{"formula": "Pd3Ru3GeSi2", "sg": "P-6, no. 174", "xc": "PBE", "crystallographic density D_x [g/cm3]": 9.548, "average nearest-neighbor distance [angstrom]": 2.464, "length of lattice vector a [angstrom]": 6.387, "lattice parameter c [angstrom]": 3.698, "average of the 4 shortest interatomic distances from the Ru site [angstrom]": 2.441}
{"formula": "ScFe6Sn6", "sg": "P6/mmm, no. 191", "xc": "PBE", "crystallographic density D_x [g/cm3]": 8.159, "average nearest-neighbor distance [angstrom]": 2.730, "length of lattice vector a [angstrom]": 5.371, "lattice parameter c [angstrom]": 8.898, "average of the 10 shortest interatomic distances from the Fe site [angstrom]": 2.717}